Calculated properties

DFT-r2SCAN predicts that a neutral vacant N site (VN) in CaHf4N5 (R-3m) (nitrogen-rich environment) has a ΔE_f of 3.20 eV.

DFT-r2SCAN predicts that a neutral vacant Pd site (VPd) in PdBi3 (Im-3) (palladium-rich environment) has a ΔE_f of 1.16 eV.

r²SCAN+rVV10 predicts that a neutral vacant Y site (VY) in Y4PtS2 (R-3m) (yttrium-rich environment) has a ΔE_f of 1.97 eV.

r²SCAN+rVV10 gives a neutral vacant Cl site (VCl) in vacancy-ordered double perovskite Cs2ZrCl6 (chlorine-rich environment) a ΔE_f of 4.26 eV.

DFT-r2SCAN predicts that a neutral Ga vacancy in Ga8SbAs7 (F-43m) (Ga-rich) has a ΔE_f of 2.84 eV.

DFT-r2SCAN gives a neutral In vacancy in InSb3Se6 (P21/m) (In-rich) a ΔE_f of 2.86 eV.

r²SCAN+rVV10 predicts that a neutral vacant Mg site (VMg) in ordered Mg0.5Cd0.5Se (I-42d) (magnesium-rich environment) has a ΔE_f of 5.41 eV.

DFT-r2SCAN gives a neutral vacant Hf site (VHf) in HfRh2Sn2 (Pmmn) (hafnium-rich environment) a ΔE_f of 2.72 eV.

DFT-r2SCAN gives a neutral vacant O site (VO) in NaAgO (I4/mmm) (oxygen-rich environment) a ΔE_f of 2.97 eV.

r²SCAN+rVV10 predicts that a neutral Se vacancy in MgCd3Se4 (P-43m) (Se-rich) has a ΔE_f of 3.15 eV.

r²SCAN+rVV10 predicts that a neutral vacant Te site (VTe) in ordered AgTe0.5Se0.5 (Cm) (tellurium-rich environment) has a ΔE_f of 0.38 eV.

DFT-r2SCAN predicts that a neutral vacant Cu site (VCu) in SrCu2GeSe4 (Ama2) (copper-rich environment) has a ΔE_f of 0.14 eV.

DFT-r2SCAN gives a neutral vacant Fe site (VFe) in FeIr3 (Pm-3m) (iron-rich environment) a ΔE_f of 2.57 eV.

DFT-r2SCAN gives a neutral vacant Cu site (VCu) in RbCu2TaTe4 (Ama2) (copper-rich environment) a ΔE_f of 1.01 eV.

DFT-r2SCAN predicts that a neutral vacant Pt site (VPt) in La4PtTe3 (Cmmm) (platinum-rich environment) has a ΔE_f of 3.01 eV.

r²SCAN+rVV10 gives a neutral vacant Se site (VSe) in Bi2Sn2Se5 (P-3m1) (selenium-rich environment) a ΔE_f of 1.90 eV.